[PBEsol] Mn (P6/mmm): density of states within about 0.4 eV of the Fermi level = 1.181 states/eV per atom
[PET-MAD-S 1.6 (machine-learned potential)] HfSnPb (Amm2), 1 + 1 superlattice: formation energy = -0.04 eV/atom
[r2SCAN] MnFeCo2Ge2 (Pmc2_1), 1 + 1 superlattice: reflectance at 589 nm = 55.78 %, refractive index at 589 nm = 3.253, refractive index at 193 nm = 1.857, extinction coefficient at 193 nm = 2.015
[LDA] Pb5SnSe6 (P4/mmm): volume = 26.8 Å³/atom
[vdW-DF2] Sc4SbAsS2 (R-3m), 2 + 2 superlattice: computed band gap = 0.00 eV
[HSE06] ordered Ta0.25Nb0.75Ni (I4mm): formation energy = -0.17 eV/atom
[PET-OMat-S (machine-learned potential)] ZrScCu2Si2 (Pmn2_1), 2 + 2 superlattice: shear modulus (Hill average) = 74.77 GPa, Young's modulus (Hill average) = 187.7 GPa, Poisson's ratio (Hill average) = 0.255, longitudinal speed of sound in a polycrystal = 6.335 km/s, transverse speed of sound in a polycrystal = 3.634 km/s, elastic Debye temperature = 480.8 K
[PBEsol] InGa2P2Sb (Imm2): volume = 24.3 Å³/atom
[PBEsol] HfTiW4N2 (P21/m), 2 + 2 superlattice: density of states within about 0.4 eV of the Fermi level = 0.581 states/eV per atom
[LDA] Mo3Mg (Pm-3n): density of states within about 0.4 eV of the Fermi level = 0.838 states/eV per atom
[PET-OMat-S (machine-learned potential)] TlKS (Pnma): formation energy = -0.73 eV/atom
[optB86b-vdW] NiGe (P6/mmm) (remark: doubtful: it includes the strain energy of another functional's geometry): formation energy = -0.22 eV/atom